DFT results

We ran HSE06 on interstitial H near the interface of Al2O3 on cation-terminated In0.5Ga0.5As(001) (7.3 Å into the In0.5Ga0.5As from interface 1, the upper cation-terminated (001) face of In0.5Ga0.5As against Al2O3, bonded to 1 As at charge +1, bonded to 1 Ga at charge -1) (remark: one site in one model; a metastable level; this method missed its lab check) and found that its 0/-1 trap level above the In₀.₅Ga₀.₅As valence band edge is 0.44 eV, its energy from the 0/-1 defect transition level up to the In₀.₅Ga₀.₅As CBM is 0.08 eV, its (0/-1) charge transition level above the VBM of amorphous Al₂O₃ is 2.84 eV and its trap level (0/-1) below EC of a-Al₂O₃ is 2.59 eV.
When V_In near the interface of coherently strained In₀.₅Ga₀.₅As on InP(001) (3.7 Å into the InP from interface 1, at a site bonded to 4 P) is calculated with HSE06 (remark: one site in one model; a metastable level; this method missed its lab check), the -2/-3 trap level above the In₀.₅Ga₀.₅As valence band edge is 0.48 eV, the energy from the -2/-3 defect transition level up to the In₀.₅Ga₀.₅As CBM is 0.03 eV, the -2/-3 trap level above the InP valence band edge is 0.95 eV and the energy from the -2/-3 defect transition level up to the InP CBM is 0.38 eV.